DFT results

RPBE//rev-vdW-DF2 predicts that Al(C5H5)(N(CH$_{3}$)$_{2}$)2* decomposition to Al(N(CH$_{3}$)$_{2}$)2* and C5H5* on the Al/Ir-terminated IrAl(110) slab (remark: this method puts whole depositions too far uphill) has a reaction energy E$_{rxn}$, non-interacting separate adsorbates of -0.61 eV.
transition-state theory on r2SCAN+rVV10 gives the reaction HfCl4 → HfCl3* + Cl* at a full inhibitor layer of acetic acid (bound by AcOH + OH* → C2H3O2* + H2O; 3.8 per nm²), less one molecule per cell, on amorphous RuO$_{2}$ film on Ru(0001) bearing 3.8 OH/nm² (model of the native oxide on Ru) (in-plane cell area 1.57 nm², pressure of the gas 10 Pa) (remark: not checked against measurements; one patch of a glass that a learned potential made; the reference layer relaxed to a lower form; with estimated vibrations) a log10 of the pre-exponential factor for the reaction from the adsorbed state in s⁻¹ at 250 °C of 13.1 and a log10 of the forward rate constant from the adsorbed state (s⁻¹) at 250 °C of 9.4.